WCrSi4 (C2/m), (100) surface, 15.3 Å film by LDA (remark: doubtful) → density of states within about 0.2 eV of the Fermi energy 0.435 states/eV per atom
orthorhombic TiGeSi (Fdd2, #43), (100) face, film 6.1 angstroms in thickness by PBEsol → density of states within about 0.2 eV of the Fermi energy 0.770 states/eV per atom
tetragonal PdPb₂ (I4/mcm, #140), (101) face, film 11.1 angstroms in thickness by PBEsol → density of states within about 0.2 eV of the Fermi energy 0.479 states/eV per atom
orthorhombic RuNbO₄ (Cmmm, #65), (100) face, film 6.5 angstroms in thickness by PBEsol → density of states within about 0.2 eV of the Fermi energy 0.820 states/eV per atom
MnPt₃, (111) slab, ≈9 Å thick, Mn → Mo substitution at the outermost Mn sites by PBE → density of states within about 0.2 eV of the Fermi energy 0.786 states/eV per atom, spin polarization around the Fermi energy 11.83 %, maximum spin magnetic moment on a single atom 3.862 Bohr magnetons
orthorhombic Ti₃MoN₂ (Imm2, #44), (010) face, film 8.3 angstroms in thickness by r2SCAN → density of states within about 0.2 eV of the Fermi energy 0.790 states/eV per atom
orthorhombic titanium(III) oxychloride (Pmmn, #59), two-dimensional crystal, thickness 1 layer by r²SCAN+D3(BJ) → density of states within about 0.2 eV of the Fermi energy 0.508 states/eV per atom
monoclinic VSnS₂Se₂ (C2/m, #12) by LDA → density of states within about 0.2 eV of the Fermi energy 0.592 states/eV per atom, spin polarization around the Fermi energy 18.92 %, maximum spin magnetic moment on a single atom 0.396 Bohr magnetons
rock-salt zirconium mononitride, (001) face, film 4.6 angstroms in thickness by RPBE → density of states within about 0.2 eV of the Fermi energy 0.355 states/eV per atom
orthorhombic CoNiSi₂ (Pmn2₁, #31), (100) face, film 9.5 angstroms in thickness by PW91 → density of states within about 0.2 eV of the Fermi energy 0.426 states/eV per atom
tetragonal Fe₂CoNi (P4/mmm, #123) by PBEsol (remark: doubtful: the cell's symmetry or starting geometry may have kept it from a lower structure) → density of states within about 0.2 eV of the Fermi energy 1.184 states/eV per atom, spin polarization around the Fermi energy -75.88 %, maximum spin magnetic moment on a single atom 2.663 Bohr magnetons
Nb2W5 (C2/m), (001) surface, 5.2 Å film by PBEsol → density of states within about 0.2 eV of the Fermi energy 1.089 states/eV per atom
orthorhombic Pt₂GeSi (Pmn2₁, #31), (100) face, film 7.2 angstroms in thickness by PBE → density of states within about 0.2 eV of the Fermi energy 0.401 states/eV per atom
IrGe (Pnma) by PBEsol → density of states within about 0.2 eV of the Fermi energy 0.578 states/eV per atom
ScIr₃, (111) slab, ≈9 Å thick, Sc → La substitution at the outermost Sc sites by rev-vdW-DF2 (remark: doubtful) → density of states within about 0.2 eV of the Fermi energy 0.825 states/eV per atom
TaB, (110) film, about 11 Å thick, with Hf for the outermost Ta by LDA → density of states within about 0.2 eV of the Fermi energy 0.468 states/eV per atom